Simulation summary

| Crystal | System | Method | Remark | Shortest bond length O-Mo [Å] | Longest bond length O-Mo [Å] | Bond length O-Si (to the adsorbate) [Å] |
|---|---|---|---|---|---|---|
| Mo(110)-(2×1)-O (θ = 1/2, 3-fold hollow sites) | surface O atom (bonded to 3 Mo, and to Si of the adsorbate; 0.3 Å above the adsorbate-free surface's top heavy atom) beside reacted SiHMe3 (split into C3H9Si (on O) and H (on Mo)), surface coverage 0.89 nm⁻² | r2SCAN+rVV10 | other products may be lower | 2.12 | 2.25 | 1.71 |